Simulation summary

We ran LDA on antipolar orthorhombic (Pbca) Hf0.5Zr0.5O2 with Sr on 3.12% of the cation sites and compensating vacancies on 1.56% of the O sites (stress-free, one quasi-random Zr16Hf15SrO63 cell) (remark: not checked against measurements) and found that its theoretical band gap (counting any defect levels) is 3.89 eV.

When a parallel bilayer of SnSe2 on HfSe2 in AbC BcA stacking (sites lettered from the bottom, anions in capitals, strained to a common lattice) is calculated with HSE06 on r2SCAN+rVV10 geometries (remark: not checked against measurements), the theoretical band gap is 1.16 eV.

We ran HSE06 on r2SCAN+rVV10 geometries on planar-constrained hexagonal h-GaN with 12.5% of the cations replaced by Zn and 4.17% by Mo (cell and ions relaxed to zero stress, single Ga$_{40}$Zn$_{6}$Mo$_{2}$N$_{48}$ SQS cell) (remark: this method missed its lab check) and found that its theoretical band gap (counting any defect levels) is 1.71 eV.

We ran HSE06 on r2SCAN+rVV10 geometries on wurtzite Al$_{0.75}$Sc$_{0.25}$N:Hf with 12.5% cation-site substitution and 4.17% of cation sites vacant for charge compensation (cell and ions relaxed to zero stress, single Al$_{28}$Sc$_{12}$Hf$_{6}$N$_{48}$ SQS cell) (remark: this method missed its lab check) and found that its theoretical band gap (counting any defect levels) is 3.75 eV.

We ran HSE on wurtzite GaN containing 12.5 at.% boron relative to total cations (cell and ions relaxed to zero stress, single Ga$_{42}$B$_{6}$N$_{48}$ SQS cell) (remark: this method missed its lab check) and found that its theoretical band gap (counting any defect levels) is 3.58 eV.

We ran r2SCAN+rVV10 on Sr-doped polar orthorhombic Hf$_{0.5}$Zr$_{0.5}$O$_{2}$ (Pca2₁) with Sr on 6.25% of cation sites and charge-compensating vacancies on 3.12% of O sites (cell and ions relaxed to zero stress, single Hf$_{15}$Zr$_{15}$Sr$_{2}$O$_{62}$ SQS cell) (remark: not checked against measurements) and found that its theoretical band gap (counting any defect levels) is 4.02 eV.

We ran HSE06 on r2SCAN+rVV10 geometries on polar orthorhombic HfO$_{2}$ (space group Pca2_1) with 6.25% of the cations replaced by Sc and 6.25% by Ta (0 GPa, one Hf$_{28}$Sc$_{2}$Ta$_{2}$O$_{64}$ quasirandom supercell, spatially uniform +P to −P switching, cross-plane oxygen motion through Pbcm) and found that its theoretical band gap (at the transition state) is 5.29 eV.

When the polar Pca2₁ phase of Hf$_{0.5}$Zr$_{0.5}$O$_{2}$ with 6.25 cat.% Ge (Hf$_{15}$Zr$_{15}$Ge$_{2}$O$_{64}$ SQS (one configuration), (111) film strained biaxially by +2%, collective polarization reversal, o-t-o path) is calculated with HSE06 on r2SCAN+rVV10 geometries (remark: the tetragonal structure is distorted), the theoretical band gap (at the transition state) is 5.67 eV.